{"compound": "rhombohedral InGaZnO₄", "space_group": "R3m, No. 160", "system": "+1.5% uniaxial strain along [1-100]", "method": "PBEsol", "remark": "without LO-TO splitting", "highest-frequency Γ mode without LO–TO splitting [cm^-1]": 626}
{"compound": "RuO4", "space_group": "I-42m", "method": "rVV10", "remark": "without LO-TO splitting", "highest-frequency Γ mode without LO–TO splitting [cm^-1]": 912}
{"compound": "trigonal Hf₃PtS₃Se₅", "space_group": "P3m1, No. 156", "method": "rVV10", "remark": "without LO-TO splitting", "highest-frequency Γ mode without LO–TO splitting [cm^-1]": 302}
{"compound": "rhombohedral Sr₂AsBr", "space_group": "R-3m, No. 166", "system": "+3.6% biaxial strain in the (0001) plane, other dimensions held", "method": "r2SCAN", "remark": "without LO-TO splitting", "highest-frequency Γ mode without LO–TO splitting [cm^-1]": 144}
{"compound": "alpha-PbO2-type GeO₂", "method": "PBEsol", "remark": "without LO-TO splitting", "highest-frequency Γ mode without LO–TO splitting [cm^-1]": 784, "measured": "GeO2 (rutile, P42/mnm): highest zone-centre phonon = 870 cm⁻¹ (single crystal, B2g, Raman)"}
{"compound": "rhombohedral ordered Cd₀.₇₅Zn₀.₂₅Te", "space_group": "R3m, No. 160", "method": "PBEsol", "remark": "without LO-TO splitting", "highest-frequency Γ mode without LO–TO splitting [cm^-1]": 182}
{"compound": "triclinic CuPbAsO₄", "space_group": "P-1, No. 2", "system": "+1.5% biaxial strain in the (001) plane, other dimensions held", "method": "r2SCAN", "remark": "without LO-TO splitting", "highest-frequency Γ mode without LO–TO splitting [cm^-1]": 807}
{"compound": "tetragonal La₂AsSe", "space_group": "P4/mmm, No. 123", "method": "SevenNet-0 (machine-learned potential)", "remark": "without LO-TO splitting", "highest-frequency Γ mode without LO–TO splitting [cm^-1]": 156}